Computed values

r2SCAN+rVV10 with HSE06 band edges predicts that N on S's site in 1T-PtS2 (P-3m1) has a luminescence band width at 300 K for capture of a hole by the defect with charge -1 of 0.29 eV.
r2SCAN gives the Li–B complex (Li$_{i}$–B$_{Ga}$) in GaN an E$_{bind}$ for B$_{Ga}^{0}$ + Li$_{i}^{+1}$ -> (B$_{Ga}$-Li$_{i}$)$^{+1}$ (energy cost of separating the pair) of 0.20 eV.
r2SCAN gives the (001) facet of orthorhombic Ba$_2$ReO$_5$ (Pnma, No. 62) (Ba-terminated, with O beneath) (remark: The ionisation energy lies outside the usual range, so it may be wrong) a local moment on the rhenium atoms nearest the surface of 0.33 μB.
r2SCAN with HSE06 band edges predicts that interstitial Ca (Ca$_{i}$) in monoclinic Ca$_3$WO$_6$ (P2$_1$/c, No. 14) (remark: further charges may be stable) has a luminescence band width at 300 K for capture of a hole by the defect with charge +1 of 0.65 eV.
r2SCAN+rVV10 with HSE06 band edges gives a Si dopant on an Al site (Si$_{Al}$) in cubic InAl$_3$Sb$_4$ (P-43m, No. 215) (in the growth that favours it most) (remark: further charges may be stable) a defect formation enthalpy with the Fermi energy at midgap of 0.89 eV.
r2SCAN+rVV10 gives triclinic SrSb$_2$F$_{12}$ (P-1, No. 2) a computed band gap of 5.73 eV.
r2SCAN predicts that the (110) surface of Ti6CN2 (P42/mnm) (ending in 3 Ti over Ti6C2N4) has an isotropic surface stress f (tensile positive) of 1.3 N/m.
HSE06 predicts that a N dopant on an O site (N$_{O}$) in rhombohedral LaSb$_5$O$_{12}$ (R-3m, No. 166) (site 18h at 0.13 0.87 0.72) has a triple donor level (+3/+2) above E$_v$ of 0.47 eV, a triple donor level (+3/+2) below E$_c$ of 4.23 eV, an acceptor level (0/-1) above E$_v$ of 2.07 eV and an acceptor level (0/-1) below E$_c$ of 2.63 eV.
HSE06 predicts that the (001) surface of alpha'-Sr2SiO4 (Pnma) (ending in Sr over 2 O, from the bulk band edges) has an ionization energy of 5.24 eV.
r2SCAN+U gives triclinic NiV$_3$O$_8$ (P1, No. 1) a formation energy from the elements of -2.15 eV atom⁻¹.
r2SCAN+rVV10 predicts that the (10-12) facet of hexagonal BaAuSb (P6$_3$/mmc, No. 194) (AuSb-terminated, with 2 Ba beneath) has an isotropic surface stress f (tensile positive) of 0.2 N/m.
r2SCAN with HSE06 band edges gives a Na vacancy (V$_{Na}$) in tetragonal Na$_2$Li(NH$_2$)$_3$ (P4$_2$/m, No. 84) (site 2a at 0 0 0) (remark: further charges may be stable) a zero-phonon line for electron capture in charge state 0 of 2.66 eV, a Franck–Condon relaxation energy on electron trapping by the 0 charge state of 1.28 eV, an average vibrational quantum for electron capture by a centre of charge 0 of 56 meV, a lower-bound Huang-Rhys factor for capture of an electron by the defect with charge 0 of 22.8, a classical NMP barrier (e⁻ capture, initial charge state 0) of 0.37 eV and a luminescence band maximum for radiative capture of an electron by the defect with charge 0 of 1.38 eV.
DD-RSH-CAM predicts that interstitial O (O$_{i}$) in smithsonite (ZnCO$_3$) has a double donor level (+2/+1) above E$_v$ of 1.26 eV, a double donor level (+2/+1) below E$_c$ of 6.94 eV, a donor level (+1/0) above E$_v$ of 1.61 eV, a donor level (+1/0) below E$_c$ of 6.59 eV, an acceptor level (0/-1) above E$_v$ of 4.38 eV and an acceptor level (0/-1) below E$_c$ of 3.82 eV.
r2SCAN predicts that the (100) facet of double perovskite Ba$_2$InTaO$_6$ (InTaO$_4$-terminated, with O beneath, from the bulk band edges) has an electron affinity of 1.43 eV.
HSE06 gives the oxygen vacancy in BaSnSi₃O₉ (P6̄c2) (6k site at (0.42, 0.28, 0.25)) (remark: further charges may be stable) a transition level (+2/0) above E$_v$ of 2.63 eV and a transition level (+2/0) below E$_c$ of 3.17 eV.
r2SCAN predicts that the (110) facet of tetragonal ZnCN$_2$ (I-42d, No. 122) (N-terminated, with C beneath, from the bulk band edges) has an ionization energy of 6.90 eV.